r²SCAN+rVV10 run on NH₂/NH-terminated amorphous Si₃N₄ (4.3 NH₂/nm², 4.3 NH/nm²), reaction Mo(CO)6 → Mo(CO)5* + CO at a full inhibitor layer of methanesulfonic acid (bound by MeSO3H + NH2* → CH3SO3* + NH3; 3.4 per nm²), less one molecule per cell,, 1.16 nm² of surface per supercell (remark: one patch of a glass that a learned potential made; the slab has a lower form) finished: atoms-in-molecules (AIM) charge of the reacting N atom at the transition state = -1.61 e, atoms-in-molecules (AIM) charge of the reacting Mo atom at the transition state = 1.42 e, atoms-in-molecules (AIM) charge of the reacting C atom at the transition state = 1.12 e